Simulation summary

At the PBE0-D3(BJ)//ωB97X-D3(BJ) level, the gas-phase dissociative ionization e⁻ + HfCl(NMe2)2 → HfCl(NMe2) + NMe2⁺ (rearranged) + 2 e⁻ (remark: not checked against measurements; the spin-orbit correction may lower a closed shell slightly too much) shows a thermochemical threshold energy at 0 K of 9.85 eV.

According to B2GP-PLYP-D3(BJ)//ωB97X-D3(BJ), dissociative electron ionisation of an isolated NbCl5(C2H4) molecule into NbCl4(C2H4)⁺, atomic chlorine and 2 outgoing electrons (remark: not checked against measurements) has a thermochemical threshold energy at 0 K of 10.43 eV.

According to PBE0-D3(BJ)//ωB97X-D3(BJ), the gas-phase dissociative electron attachment e⁻ + NbO(OH)(OiPr)2 → NbO(OH)(OiPr) + OiPr⁻ (remark: not checked against measurements) has a thermochemical threshold energy at 0 K of 2.97 eV.

According to ωB97M-V//ωB97X-D3(BJ), the gas-phase dissociative electron attachment e⁻ + Te(OH)(OtBu) → Te(OH)⁻ + OtBu (remark: not checked against measurements) has a thermochemical threshold energy at 0 K of 0.64 eV.

At the B2GP-PLYP-D3(BJ)//ωB97X-D3(BJ) level, the gas-phase dissociative electron attachment e⁻ + Ti(NMe2)3(O2CH) → Ti(NMe2)2(O2CH) + NMe2⁻ (remark: not checked against measurements) shows a thermochemical threshold energy at 0 K of 2.76 eV.

At the PBE0-D3(BJ)//ωB97X-D3(BJ) level, the gas-phase dissociative electron attachment e⁻ + Pd(OH)(dmap) → Pd(OH)⁻ + dmap (dmap: 1-dimethylamino-2-propoxo) (remark: not checked against measurements) shows a thermochemical threshold energy at 0 K of 1.70 eV.

According to CCSD(T)//ωB97X-D3(BJ), the gas-phase dissociative ionization e⁻ + NiCl2(NHMe2) → NiCl(NHMe2) + Cl⁺ + 2 e⁻ (remark: not checked against measurements) has a thermochemical threshold energy at 0 K of 16.22 eV.

According to ωB97M-V//ωB97X-D3(BJ), the gas-phase dissociative ionization e⁻ + Zr(OMe)4(NCMe) → Zr(OMe)3(NCMe) + OCH3⁺ (rearranged) + 2 e⁻ (NCMe: acetonitrile) (remark: not checked against measurements) has a thermochemical threshold energy at 0 K of 11.34 eV.

According to B2GP-PLYP-D3(BJ)//ωB97X-D3(BJ), the gas-phase ion-pair formation e⁻ + Zr(vinyl)(NMe2)3 → Zr(NMe2)3⁺ + C2H3⁻ + e⁻ (remark: not checked against measurements) has a thermochemical threshold energy at 0 K of 8.11 eV.

At the CCSD(T)//ωB97X-D3(BJ) level, the gas-phase dissociative ionization e⁻ + Ni(EtCp)H → Ni(EtCp)⁺ + H + 2 e⁻ (remark: not checked against measurements; a ground state's spin is unsure) shows a thermochemical threshold energy at 0 K of 9.52 eV.

At the B2GP-PLYP-D3(BJ)//ωB97X-D3(BJ) level, the gas-phase dissociative ionization e⁻ + PdCl2(cod) → PdCl2 + cod⁺ + 2 e⁻ (cod: 1,5-cyclooctadiene) (remark: not checked against measurements) shows a thermochemical threshold energy at 0 K of 11.70 eV.

According to B2GP-PLYP-D3(BJ)//ωB97X-D3(BJ), the gas-phase dissociative electron attachment e⁻ + TeH(NEt2) → Te(NEt2) + H⁻ (remark: not checked against measurements) has a thermochemical threshold energy at 0 K of 1.86 eV.

At the CCSD(T)//ωB97X-D3(BJ) level, the gas-phase dissociative ionization e⁻ + RhCp(NH3) → Rh(NH3)⁺ + Cp + 2 e⁻ (remark: not checked against measurements; a large triples correction) shows a thermochemical threshold energy at 0 K of 9.69 eV.

According to ωB97M-V//ωB97X-D3(BJ), the gas-phase dissociative electron attachment e⁻ + ScH(NEtMe)2 → ScH(NEtMe) + NEtMe⁻ (remark: not checked against measurements) has a thermochemical threshold energy at 0 K of 3.19 eV.

According to CCSD(T)//ωB97X-D3(BJ), the dissociative ionization of the gas-phase tetrahydrofuran adduct BCl3·thf by electron impact into Cl⁺, neutral BCl2·thf and 2 electrons (thf: tetrahydrofuran) (remark: not checked against measurements) has a thermochemical threshold energy at 0 K of 17.90 eV.

According to ωB97M-V//ωB97X-D3(BJ), the gas-phase ion-pair formation e⁻ + BH2(NMe2) → BH2⁻ + NMe2⁺ (rearranged) + e⁻ (remark: not checked against measurements; a ground state's spin is unsure) has a thermochemical threshold energy at 0 K of 11.18 eV.

According to CCSD(T)//ωB97X-D3(BJ), the gas-phase dissociative electron attachment e⁻ + LaCl2(OEt) → LaCl(OEt) + Cl⁻ (remark: not checked against measurements) has a thermochemical threshold energy at 0 K of 1.74 eV.

At the r²SCAN-D4//ωB97X-D3(BJ) level, the gas-phase dissociative electron attachment e⁻ + Co(CO)2(NO)(py) → Co(CO)2(py)⁻ + NO (py: pyridine) (remark: not checked against measurements; a ground state's spin is unsure) shows a thermochemical threshold energy at 0 K of 1.32 eV.

At the ωB97M-V//ωB97X-D3(BJ) level, the gas-phase ion-pair formation e⁻ + MoCl5(hmds) → MoCl5⁻ + hmds⁺ (rearranged) + e⁻ (hmds: bis(trimethylsilyl)amido) (remark: not checked against measurements; far from the other functionals) shows a thermochemical threshold energy at 0 K of 2.50 eV.

According to B2GP-PLYP-D3(BJ)//ωB97X-D3(BJ), the gas-phase dissociative ionization e⁻ + P(NEt2)2(OH) → P(NEt2)2⁺ + OH + 2 e⁻ (remark: not checked against measurements) has a thermochemical threshold energy at 0 K of 9.22 eV.

At the CCSD(T)//ωB97X-D3(BJ) level, the gas-phase dissociative ionization e⁻ + Co(CO)2(NO)(OH2) → Co(CO)2(NO) + H2O⁺ + 2 e⁻ (remark: not checked against measurements; some of this molecule's thresholds have a large triples correction) shows a thermochemical threshold energy at 0 K of 13.16 eV.

At the r²SCAN-D4//ωB97X-D3(BJ) level, the gas-phase dissociative ionization e⁻ + Sb(tBu)Cl2 → Sb(tBu)Cl + Cl⁺ + 2 e⁻ (remark: not checked against measurements) shows a thermochemical threshold energy at 0 K of 16.53 eV.

At the B2GP-PLYP-D3(BJ)//ωB97X-D3(BJ) level, the gas-phase ion-pair formation e⁻ + Co(SiH3)(CO)4 → Co(SiH3)(CO)3⁻ (rearranged) + CO⁺ + e⁻ (remark: not checked against measurements; the double hybrid and the other functionals disagree; spin-contaminated) shows a thermochemical threshold energy at 0 K of 15.46 eV.

According to r²SCAN-D4//ωB97X-D3(BJ), the gas-phase ion-pair formation e⁻ + S(NMe2)2 → S(NMe2)⁻ + NMe2⁺ (rearranged) + e⁻ (remark: not checked against measurements) has a thermochemical threshold energy at 0 K of 6.72 eV.